Within r2SCAN and r2SCAN+rVV10, MoO3 [Pc] is found to have a highest polar longitudinal frequency of 1019 cm-1. P-type conduction in α-Na₂MgPb was studied in r2SCAN + SOC (remark: The undoped crystal's own electrons and holes change the coefficient by 10 μV/K or more up to 10²⁰ per cm³ at 300 K, up to 10²⁰ at 600 K and up to 10²⁰ at 900 K, and the second set's often at heavier doping and lower temperature too. Those values, of which some even have their sign reversed, hang on the overlap, and on giving electrons and holes the same relaxation time. r2SCAN can close a real gap. HSE06 gives these bands no gap), where its highest power factor over relaxation time (300 K) equals 1.7 ×10¹⁰ W/(m K² s), its highest power factor over relaxation time (600 K) equals 6.1 ×10¹⁰ W/(m K² s) and its highest power factor over relaxation time (900 K) equals 12 ×10¹⁰ W/(m K² s). Within r2SCAN+rVV10, BaErCuSe₃ [Cmcm] (at 300 K) is found to have a frequency below which heat is carried (50%) of 42 cm-1 and a frequency below which heat is carried (90%) of 99 cm-1. Within r2SCAN, Ba₃GeO₅ [P4/ncc] is found to have a static dielectric constant of 19. Within r2SCAN + SOC, free carriers (electrons) in Pt₃In₂ [P6₃/mmc] (remark: The undoped crystal's own electrons and holes change the coefficient by 10 μV/K or more up to 10²¹ per cm³ at 300 K, up to 10²¹ at 600 K and up to 10²¹ at 900 K, and the second set's often at heavier doping and lower temperature too. Those values, of which some even have their sign reversed, hang on the overlap, and on giving electrons and holes the same relaxation time) is found to have a highest power factor over relaxation time (300 K) of 4.6 ×10¹⁰ W/(m K² s), a highest power factor over relaxation time (600 K) of 9.7 ×10¹⁰ W/(m K² s) and a highest power factor over relaxation time (900 K) of 12 ×10¹⁰ W/(m K² s). P-type conduction in TlClO₃ [R3m] was studied in r2SCAN + SOC, where its Seebeck coefficient at 900 K (doping 1e+18 per cm³) equals 865 μV/K, its Seebeck coefficient at 900 K (doping 1e+19 per cm³) equals 666 μV/K, its Seebeck coefficient at 900 K (doping 1e+20 per cm³) equals 468 μV/K and its Seebeck coefficient at 900 K (doping 1e+21 per cm³) equals 268 μV/K. Rb₂CuCr₄O₁₄·2H₂O [P1̄] was studied in r2SCAN, where its highest phonon frequency equals 3470 cm-1, its highest longitudinal phonon frequency at gamma equals 3470 cm-1, its mean phonon frequency equals 578 cm-1, its Debye temperature of the mean phonon frequency equals 1108 K, its widest phonon gap equals 1636 cm-1 and its zero point energy equals 107.4 meV/atom. Within HSE06 + SOC, CdAlSbSe [R3m] is found to have a undoped carriers of each sign (600 K) of 3.2e+14 per cm³ and a undoped carriers of each sign (900 K) of 2.1e+16 per cm³. tetragonal CuCr₂O₄ [I4₁/amd] was studied in r2SCAN+U (remark: may be too low, without LO-TO splitting), where its highest phonon frequency equals 639 cm-1. Within r2SCAN, takedaite (Ca₃(BO₃)₂) is found to have a highest mode slope of 3.6 cm-1/GPa, a highest mode Gruneisen parameter of 0.25, a least Gruneisen parameter of modes from 50 cm-1 of -0.26 and a bulk modulus of 86 GPa. chalcopyrite AgGaS₂ was studied in r2SCAN, where its largest shear thickness coupling k2 equals 5.0 %, its largest clamped film e31f equals 0.35 C/m² and its largest harvesting figure equals 1.5 GPa. Within r2SCAN, CsCu₃O₂ [P3̄m1] is found to have an electronic permittivity of 4.49, an ionic permittivity of 3.55, a refractive index of 2.12, a birefringence of 0.557, a reflectance below the gap of 0.129 and an electronic polarisability of 16.2 Å³ per formula unit. TiV₂MoO₆ [R3] was studied in r2SCAN+U, where its highest phonon frequency equals 689 cm-1, its highest longitudinal phonon frequency at gamma equals 671 cm-1, its mean phonon frequency equals 366 cm-1, its Debye temperature of the mean phonon frequency equals 702 K, its widest phonon gap equals 16 cm-1 and its zero point energy equals 68.1 meV/atom. CuGaSeS [Cc] (at 600 K) was studied in r2SCAN, where its lattice thermal conductivity within one 100 nm grain (a) equals 1.8 W/(m K), its lattice thermal conductivity within one 100 nm grain (b) equals 1.8 W/(m K) and its lattice thermal conductivity within one 100 nm grain (c) equals 2.0 W/(m K). Within r2SCAN+U+rVV10, K2InMoF6 [Pmmn] is found to have a site moments (Mo) of 1.68 μB. TlTaS3 [Pnma] was studied in r2SCAN, where its rms displacement along one axis at 298 K (Tl) equals 0.192 Å, its rms displacement along one axis at 298 K (Ta) equals 0.117 Å and its rms displacement along one axis at 298 K (S) equals 0.113 Å. Within r2SCAN, Ba₃Te₄O₁₁ [P1̄] is found to have a calculated band gap of 3.7 eV. K₂Mg₃Cl₈ [C2/m] (at 300 K) was studied in r2SCAN+rVV10, where its lattice thermal conductivity equals 1.6 W/(m K), its isotopically pure lattice thermal conductivity equals 1.6 W/(m K), its lattice thermal conductivity in 100 nm grains equals 1.3 W/(m K), its lattice thermal diffusivity equals 1.1 mm²/s, its isochoric heat capacity equals 1.49 MJ/(m³ K) and its heat capacity weighted anharmonic linewidth percent of frequency equals 4.5. Sr₂AgCuSe₂F₂ [P4̄m2] was studied in r2SCAN (remark: has imaginary modes; without LO-TO splitting), where its highest zone-center phonon frequency equals 294 cm⁻¹. Within r2SCAN, Ba₂MoO₅ [Pna2₁] is found to have an electronic permittivity of 4.29, an ionic permittivity of 17.5, a refractive index of 2.07, a birefringence of 0.074, a reflectance below the gap of 0.122 and an electronic polarisability of 15.5 Å³ per formula unit. P-type conduction in rhombohedral CuScO₂ was studied in HSE06 + SOC, where its Seebeck coefficient at 600 K (doping 1e+18 per cm³) equals 846 μV/K, its Seebeck coefficient at 600 K (doping 1e+19 per cm³) equals 648 μV/K, its Seebeck coefficient at 600 K (doping 1e+20 per cm³) equals 449 μV/K and its Seebeck coefficient at 600 K (doping 1e+21 per cm³) equals 249 μV/K. Ce₂NCl₃ [Ibam] was studied in r2SCAN+U and HSE06, where its strongest infrared line equals 343 cm-1, its strongest infrared line's intensity equals 1680 km/mol, its total infrared intensity equals 3904 km/mol and its highest polar longitudinal frequency equals 555 cm-1. Rb₂GeS₃ [C2/m] was studied in r2SCAN+rVV10, where its isochoric specific heat at 298 K equals 0.408 J/(g K). Within r2SCAN+rVV10, Te₂SO₇ [Pmn2₁] is found to have a mean phonon frequency (Te) of 178 cm-1, a mean phonon frequency (S) of 665 cm-1 and a mean phonon frequency (O) of 467 cm-1.